Computed values

[RPBE] SiO2 on Si0.75Ge0.25(110) strained to Si, Si dangling bond (backed by three Si, a centre of the Pb family) near the interface, 0.9 Å into the Si0.75Ge0.25 from interface 1, total charge 0, reaction: Si-H + H′2 → Si-H′ + HH′ (remark: one path at one site in one model; the same calculation in HSE06 missed its lab check): initial state (IS) energy with the noninteracting neutral passivated defect and H2 gas molecule as the reference = 0.30 eV, transition-state energy relative to the isolated neutral passivated site and gas-phase H2 = 2.83 eV, FS energy vs. lone neutral passivated center and H2(g) = 0.34 eV
[HISS] N DB with three Ga back bonds near the SiO2/GaN interfaces on the polar faces, 0.9 Å into the GaN from interface 2, the N face, (000-1), of GaN against SiO2, total charge 0, reaction: N-H + H′2 → N-H′ + HH′ (remark: one path at one site in one model; an end point may not be fully relaxed; not checked against measurements): initial state (IS) energy with the noninteracting neutral passivated defect and H2 gas molecule as the reference = 0.01 eV, transition-state energy relative to the isolated neutral passivated site and gas-phase H2 = 2.60 eV, FS energy vs. lone neutral passivated center and H2(g) = 0.01 eV